DFT results

We ran r2SCAN+rVV10 on an isolated Al adatom on the bare GaAs(110) surface (adsorption only, no surface reaction) (remark: this method missed its lab check) and found that its E_b = E_slab + E_atom − E_slab+atom is 2.30 eV.
We ran r2SCAN+rVV10 on an isolated Sb atom adsorbed on the clean α-Al2O3(0001) surface (adsorption only, no surface reaction) (remark: this method missed its lab check) and found that its E_b = E_slab + E_atom − E_slab+atom is 1.10 eV.
We ran HSE06+D3(BJ)//r2SCAN+rVV10 on an isolated Ni adatom on the bare GaN(10-10) surface (adsorption only, no surface reaction) (remark: the same calculation in r2SCAN+rVV10 missed its lab check) and found that its E_b = E_slab + E_atom − E_slab+atom is 2.47 eV.
We ran r2SCAN+rVV10 on a molybdenum adatom on titanium (0001) (adsorption only, no surface reaction) (remark: this method missed its lab check; the slab's magnetism may be an artefact) and found that its E_b = E_slab + E_atom − E_slab+atom is 4.05 eV.
We ran r2SCAN+rVV10 on a single Co_ad on bare, dimerized Ge(100) (buckled, p(2×2)) (incl. any reaction with the surface) (remark: this method missed its lab check; an atom lies within the surface; it reacts with the surface, and a lower structure may well be missing) and found that its E_b = E_slab + E_atom − E_slab+atom is 3.41 eV.
We ran r2SCAN+rVV10 on a cobalt adatom on copper (100) (adsorption only, no surface reaction) (remark: this method missed its lab check) and found that its E_b = E_slab + E_atom − E_slab+atom is 3.41 eV.
When an isolated Cu adatom on H-covered Ru(0001) (1 ML H, fcc sites) (adsorption only, no surface reaction) is calculated with DFT (PBEsol) (remark: the same calculation in r2SCAN+rVV10 missed its lab check), the E_b = E_slab + E_atom − E_slab+atom is 2.82 eV.
When an isolated Mo adatom on clean β-Si3N4(0001) (adsorption only, no surface reaction) is calculated with rev-vdW-DF2 (remark: the same calculation in r2SCAN+rVV10 missed its lab check; the surface is metastable, as it has a lower form), the E_b = E_slab + E_atom − E_slab+atom is 5.69 eV.